DFT results

We ran r2SCAN+rVV10 on the reaction Mo(MeCp)(CO)2(NO) → Mo(CO)2(NO)* + MeCp* (Mo(MeCp)(CO)2(NO) = dicarbonyl(methylcyclopentadienyl)(nitrosyl)molybdenum) on amorphous MoO3 with 4.1 OH per nm² (a model of molybdenum's native oxide) (1.46 nm² cell) (remark: a structure isn't fully relaxed; one patch of a glass that a learned potential made; other bonds change too) and found that its d_Mo-O (new bond, product state) is 2.16 Å and its d_C-Mo (new bond, product state) is 2.60 Å.